DFT results

1. a single Mo adatom on monolayer 1T-SnS2: r2SCAN+rVV10 adsorption height at the most stable site, measured from the clean surface's topmost atom -0.12 angstrom, adatom local spin magnetic moment, magnitude, by Hirshfeld analysis at the energetically most favorable site 0.00 μB